CH₃CH₂I* → C₂H₅* + I* on Ru(0001) with 3.1 Me-amd per nm² (1.59 nm² cell, Me-amd: N,N'-dimethylacetamidinate) was studied in r2SCAN+rVV10//rev-vdW-DF2 (remark: the same calculation in rev-vdW-DF2 missed its lab check on clean surfaces' barriers; the clean surface's cell may differ in width), where its ΔΔE_TS (covered − clean, each vs. gas phase) equals 0.95 eV.
Within r2SCAN molecular dynamics, the recoil ejection of O from the surface of surface-chlorinated monoclinic HfO₂(1̄11), Cl coverage 2.3 terminal + 6.9 bridging per nm² (PKA: O, 3 O-Hf bonds to the surface, depth 2.20 Å below the highest atom, recoil energy 14.02 eV at polar angle 50° from the outward normal, random unblocked azimuth, 1.31 nm² cell, 0 K, single MD trajectory) (remark: may be off, as the trajectory didn't conserve energy well) is found to have an increase in potential energy at t = 91.66 fs of 10.66 eV, an increase in potential energy at t = 111.91 fs of 11.17 eV, an increase in potential energy at t = 131.94 fs of 10.96 eV and an increase in potential energy at t = 152.13 fs of 10.69 eV.
An O atom (neighbours Zn at 1.94 Å (which has 4 O), Ga at 1.98 Å (5 O), Zn at 2.08 Å (4 O), Ga at 2.15 Å (5 O); 2.52 Å from the defect) at an O vacancy (charge +2; the missing O was bonded to 1 In and 2 Zn; nearest metals Zn at 2.0 Å, In at 2.0 Å, Zn at 2.1 Å, Ga at 3.5 Å and In at 3.7 Å) in non-crystalline In–Ga–Zn oxide with [In]:[Ga]:[Zn] = 1:2:1 was studied in LAK on r2SCAN geometries (remark: such values missed their lab check; a learned potential made the glass; includes a lasting rearrangement of the glass), where its ¹⁷O NMR quadrupolar coupling parameter C_Q equals 4.76 MHz and its quadrupole asymmetry parameter η equals 0.24.
An H atom (of a hydroxyl; nearest O at 0.976 and 2.13 Å; its O has Ga at 1.95 Å (which has 5 O), Zn at 2.07 Å (5 O)) at an O vacancy holding two H (charge +2; as one H on metal and a hydroxyl; the missing O was bonded to 2 Ga and 1 Zn; nearest metals Ga at 1.5 Å, Zn at 2.4 Å, Ga at 2.5 Å, Zn at 3.1 Å and Zn at 3.3 Å) in gallium zinc oxide (amorphous, 1 Ga per 1 Zn) was studied in HSE06 on r2SCAN geometries (remark: such values missed their lab check, which had only other elements; a learned potential made the glass), where its ²H quadrupolar coupling constant (C_Q) equals 0.267 MHz and its quadrupole asymmetry parameter η equals 0.07.
Within PBEsol on r2SCAN geometries, interstitially incorporated Ni in amorphous TiSi₂O₆ (EF = Eg/2 above the VBM) (remark: not checked against measurements; a learned potential made the glass) is found to have an equilibrium charge state of 1 e.
Within HSE06, (V_O + F) near the interface of polar-oriented GaN with overlying SiO₂ (1.4 Å deep in a-SiO₂ on N-face GaN (0001̄), interface 2) (remark: one site in one model; its depth differs with its charge) is found to have a M_tot (spin) for charge state -1 of 0.00 Bohr magnetons, a distance from the F atom to its nearest bonded neighbor, Si, in the -1 charge state of 1.599 angstrom and an IAO partial charge on F (charge state -1) of -0.55 e.
the gas-phase adduct of Ta(NH₂)₂Cl₃ with NH₃ preceding protonolysis to Ta(NH₂)₃Cl₂ and HCl (spin singlet) was studied in r2SCAN-D4//ωB97X-D3(BJ) (remark: not checked against measurements), where its H − H(separated reactants) at 298 K equals -96.2 kJ mol⁻¹.
Within PBEsol on r2SCAN+rVV10 geometries, a tetragonal P42/nmc ZrO₂ (100) film sandwiched between Ir(110) electrodes under short-circuit conditions (d = 8 cation planes, strain-clamped to the polar phase, pseudocubic (pc) setting, in-plane 4-fold axis along the polar phase's long axis, fcc Ir coherently strained to it, sharp single-domain model) (remark: the same calculation in HSE06 missed its lab check) is found to have an electron barrier height averaged over both interfaces of 1.59 eV and an EF − E_VBM (mean of both interfaces) of 2.45 eV.
Within LAK on r2SCAN geometries, an O atom (bonded to 3 Ga at 1.85 to 1.91 Å) in amorphous Ga-Zn oxide (Ga:Zn = 5:1) (defect-free, quenched sample 8) (remark: such values missed their lab check; a learned potential made the glass) is found to have a ¹⁷O NMR quadrupolar coupling parameter C_Q of 6.08 MHz.
S on O's site next to interstitial H in alpha-quartz SiO2 (P3221) (charge 0, spin 1/2, about C1 symmetry, nucleus: O with 2 Si at 1.61 Å, 2.45 Å from the atom with the most spin) was studied in DD-PBE0 on HSE06 geometries (remark: this charge is never the stable one), where its isotropic ¹⁷O HFCC equals -5.58 MHz, its A_dip(¹⁷O) (A∥ = A_iso + 2A_dip) equals -2.34 MHz, its oxygen-17 quadrupole coupling constant (QCC) equals -5.71 MHz and its net spin within the atom's Voronoi cell equals 0.012 electrons.
Within r2SCAN with semicore states, a Ga atom (bonded to 4 O at 1.82 to 1.89 Å) in gallium zinc oxide (amorphous, 2 Ga per 1 Zn) (quenched, defect-free, sample ID 8) (remark: such values missed their lab check; a learned potential made the glass) is found to have a gallium-71 quadrupolar coupling C_Q of 19.6 MHz.
Within harmonic transition-state theory on rev-vdW-DF2, the reaction RuCp2* → Ru(Cp)* + (Cp)* on Al-terminated RuAl(100) precovered with 16.1 H per nm² (1.61 nm² cell) (remark: this method missed its lab check on clean surfaces' barriers; the saddle is mainly another motion than the bond's breaking; may be too fast, as any rise to the separated fragments isn't counted) is found to have a 200 °C forward rate constant, log10(k/s⁻¹) of -1.6, a 300 °C forward rate constant, log10(k/s⁻¹) of 0.8 and a 400 °C forward rate constant, log10(k/s⁻¹) of 2.5.
A surface Al atom (bonded to 3 N, and to O of the adsorbate; level with the adsorbate-free surface's top heavy atom; Al-N 1.78 to 1.92 Å, Al-adsorbate O 1.82 Å) beside intact adsorbed W(CO)6 on pristine AlN(101̄0) (surface coverage 1.08 nm⁻²) was studied in r2SCAN on r2SCAN+rVV10 geometries (remark: at best metastable, as a reacted form is lower; a bond of the surface opens), where its atoms-in-molecules (AIM) charge on Al in the ground state equals 2.42 e and its net Bader charge of the core-ionized aluminum atom, core-hole charge included equals 2.75 e.
A pair made of substitutional Se and substitutional Ga (Se_Si–Ga_Si) in diamond cubic silicon (No. 227) (lowest-energy configuration for each charge state) was studied in HSE06, where its elastic dipole P at charge +1, Fermi level at the valence band maximum, with Pij = P δij (positive for expansion of the host) equals 5.0 eV.
BAs (F-43m) with Si on 6.25% of the B sites (2.3×10²¹ cm⁻³) (periodic array of neutral dopants, at the undoped r2SCAN lattice, no spin-orbit coupling) was studied in LAK on r2SCAN geometries (remark: the same calculation in HSE06 missed its lab check), where its m*e,opt equals 0.422 m_e and its bare plasma frequency ωp equals 2.73 eV.
the reaction HBr* → Br* + H* on Si-terminated tetragonal WSi2(112) precovered with 6.4 Br per nm² (1.24 nm² cell) was studied in optB88-vdW//rev-vdW-DF2 (remark: the same calculation in rev-vdW-DF2 missed its lab check on clean surfaces' barriers; the surface itself rearranges; the layer has a lower arrangement that the search missed), where its barrier height from the adsorbed reactant to the transition state equals 0.47 eV.
Within HSE06, a pair made of interstitial H and an Al vacancy defect (Hᵢ–Vac_Al) in zincblende aluminum arsenide (No. 216) (lowest-energy configuration for each charge state) (remark: not checked against measurements) is found to have a formation energy relative to the unstrained crystal at -1.5% hydrostatic volume strain, charge -1, Fermi energy at the valence band edge of -30 meV, a formation energy relative to the unstrained crystal at +1.5% hydrostatic volume strain, charge -1, Fermi energy at the valence band edge of 14 meV, a formation energy shift for q = -1 at EF = EV under +2% in-plane biaxial strain on (001), energetically preferred orientation of -170 meV, a formation energy at -1% strain under [110] uniaxial stress relative to the unstrained crystal, charge state -1, energetically most favourable orientation, Fermi level at the valence band maximum of -97 meV and a formation energy at +1% strain under [110] uniaxial stress relative to the unstrained crystal, charge state -1, energetically most favourable orientation, Fermi level at the valence band maximum of -52 meV.
An In atom (neighbours O at 2.11, 2.13, 2.18, 2.20 and 2.24 Å; H at 1.90 Å; nearest metal Zn at 2.84 Å; 1.9 Å from the defect) at two interstitial H from a split H2 (charge 0; as one H on metal and a hydroxyl; the metals nearest to either H are In at 1.9 Å, Zn at 2.4 Å, Zn at 2.4 Å, Zn at 2.5 Å and Zn at 2.5 Å) in non-crystalline In–Ga–Zn oxide with [In]:[Ga]:[Zn] = 2:1:2 was studied in HSE06 on r2SCAN geometries (remark: such values missed their lab check, which had only other elements; a learned potential made the glass), where its C_Q(¹¹⁵In) equals 164 MHz and its quadrupole asymmetry parameter η equals 0.34.
Within HSE06 on r2SCAN+rVV10 geometries, (Nd, Al) co-substituted perovskite CaTiO₃ (2 Nd on Ca sites and 2 Al on Ti sites per 8 formula units) (one SQS, stress-free, space group Pm) (remark: not checked against measurements; 4f levels left out) is found to have a calculated energy gap of 3.75 eV.
an isolated Cu adatom at the B-type step (triangular microfacet) on Pd(111) was studied in PBEsol (remark: the same calculation in r2SCAN+rVV10 missed its lab check on barriers; the program warned about an electronic state), where its upper-terrace diffusion barrier (hopping) equals 0.116 eV, its ledge diffusion barrier, hopping at the foot of the step equals 0.368 eV, its step-edge crossing barrier for a downward hop, referenced to the adatom at the upper edge equals 0.624 eV, its excess energy of the hop-down transition state over the terrace-hop transition state equals 0.550 eV, its Ea for step descent by exchange (initial state at the upper step edge) equals 0.351 eV and its ES barrier for descent by exchange, E_saddle(step) − E_saddle(terrace) equals 0.277 eV.
Within r2SCAN+rVV10//rev-vdW-DF2, the reaction MoOF4* → MoOF3* + F* on Mo(110) precovered with 7.1 CH3 per nm² (1.12 nm² cell) (remark: the same calculation in rev-vdW-DF2 missed its lab check on clean surfaces' barriers; the barrier may be too high, as the path starts above the reactants' lowest state; the layer rearranges into a higher form than its reference, and a lower one may exist) is found to have a ΔΔE_TS (covered − clean, each vs. gas phase) of 2.02 eV.
Within r2SCAN+rVV10, the ligand transfer F* + Hacac → acac* + HF, which hands acac to a top Ga atom (originally bonded to 3 N and 3 F) on GaN(0001) with 0.75 ML F (relative to top-layer Ga) (1.40 nm² supercell) (remark: this method missed its lab check on barriers; a higher saddle may lie on the way; other bonds change too; the barrier may be largely the molecule's release from another site; the polar slab has an unscreened field) is found to have an activation energy Ea, referenced to the adsorbed state of 0.41 eV, a ΔETS (relative to the separated reactants) of -2.59 eV and a reverse activation energy from the adsorbed products of 0.40 eV.
the gas-phase ligand exchange PtH(MeCp)(CH3)2 + BH3 → PtH2(MeCp)(CH3) + BH2CH3 was studied in PW6B95-D3(BJ)//ωB97X-D3(BJ) (remark: not checked against measurements), where its heat of reaction ΔH at 298 K equals -77.1 kJ mol⁻¹.
Within HSE06 on r2SCAN geometries, an O atom (bonded to 1 In, 1 Ga and 1 Zn; 3.43 Å from the defect) at an O vacancy holding two H (charge 0; as two H on metals; the missing O was bonded to 2 In and 1 Ga; nearest metals Ga at 1.8 Å, In at 2.1 Å, In at 2.5 Å, Ga at 3.0 Å and Zn at 3.0 Å) in non-crystalline In–Ga–Zn oxide with [In]:[Ga]:[Zn] = 2:3:1 (remark: such values missed their lab check; a learned potential made the glass) is found to have a ¹⁷O NMR quadrupolar coupling parameter C_Q of -5.58 MHz.
A pair made of interstitial H and Mg-site Ga (Hᵢ–Ga_Mg) in cubic magnesium oxide (MgO) (No. 225) (charge -2, atom: Mg with 1 H at 1.78 Å and 6 O at 2.13 to 2.24 Å, 1.8 Å from the defect) was studied in HSE06 ΔSCF on r2SCAN geometries (remark: such values missed their lab check, which had only other elements; the frozen core may make Mg's shifts 10 to 20% too large), where its ΔBE(Mg 2p) vs. defect-free bulk equals -0.65 eV.
A pair made of Cu-site Na and Cu-site Na (Na_Cu–Na_Cu) in cubic cuprous oxide (Cu₂O) (No. 224) (in the q = 0 charge state) was studied in r2SCAN, where its Bader charge of one Cu atom 3.6 Å from the defect center equals 0.52 e, its Bader charge of one Cu atom 3.7 Å from the defect center equals 0.53 e, its Bader charge of one Cu atom 3.8 Å from the defect center equals 0.53 e, its average net Bader charge of 2 oxygen atoms at a distance of 4.1 Å from the defect centre equals -1.13 e, its Bader charge of one Cu atom 4.7 Å from the defect center equals 0.45 e and its average net Bader charge of 2 copper atoms at a distance of 5.8 Å from the defect centre equals 0.55 e.
Interstitial Mo (Moᵢ) in alpha-bismuth selenide was studied in r2SCAN+rVV10 with HSE06 band edges (remark: a lower state may be missing; a further charge may be stable; this method missed its lab check), where its highest thermodynamically stable charge state equals 3 e and its lowest stable defect charge state equals 2 e.
Within r2SCAN, substitutional Cl at the O site in a-InGaZnO with In:Ga:Zn = 1:1:2 (remark: a learned potential made the glass; not checked against measurements; the sites that gave a value needn't be typical) is found to have a standard deviation over sites of the Fermi level, counted upwards from the conduction band minimum, at which the ion takes two electrons and parts into a neutral O vacancy and a distant ion (charge +1) of 0.21 eV.
Within DD-PBE0 on HSE06 geometries, a pair made of interstitial H and Hf-site Y (Hᵢ–Y_Hf) in zircon-type hafnium silicate (charge -1, spin 1/2, about C1 symmetry, nucleus: H with 2 Si at 1.87 to 1.97 Å, 4 O at 1.90 to 2.11 Å and 1 Y at 2.71 Å, part of the defect and with the most spin) (remark: this charge is never the stable one) is found to have a ¹H isotropic hyperfine coupling constant of 1241 MHz, a ¹H anisotropic hyperfine constant b (A∥ = a + 2b) of -4.40 MHz and a net spin within the atom's Voronoi cell of 0.600 electrons.
Within DD-PBE0 + transition-state theory with r2SCAN prefactors, a-In-Sn-O (In:Sn = 9:1) containing an H_i defect (mean across samples) (remark: a learned potential made the glass; the activation energy is too high, to judge by measurements on In-Ga-Zn oxides) is found to have an Arrhenius Ea of defect diffusivity D, charge +1, 100–400 °C of 1.16 eV.
Within harmonic transition-state theory on r2SCAN+rVV10//rev-vdW-DF2, the surface reaction IrF₆* → IrF₅* + F* over IrSi(011), Si-terminated, axes b < a < c, with a preadsorbed Ir density of 19.1 per nm² (supercell area of 1.57 nm²) (remark: the same calculation in rev-vdW-DF2 missed its lab check on clean surfaces' barriers; the surface itself rearranges; may be too fast, as any rise to the separated fragments isn't counted) is found to have a 200 °C forward rate constant, log10(k/s⁻¹) of 9.8, a 300 °C forward rate constant, log10(k/s⁻¹) of 10.3, a 400 °C forward rate constant, log10(k/s⁻¹) of 10.7 and a base-10 logarithm of the reactive sticking coefficient at 300 °C of 0.0.
Within r2SCAN with semicore states, an O atom (bonded to 3 In and 1 Zn at 2.08 to 2.34 Å) in amorphous In-Ga-Zn oxide (In:Ga:Zn = 4:1:1) (defect-free, quenched sample 5) (remark: such values missed their lab check; a learned potential made the glass) is found to have a ¹⁷O NMR quadrupolar coupling parameter C_Q of -2.77 MHz.